Computed values

vdW-DF2 gives GaAl3As2BiSb in Cm an E_mix (ref. GaAl3As2Sb2 and GaAl3As2Bi2, both Cm) of 3.795 meV per atom.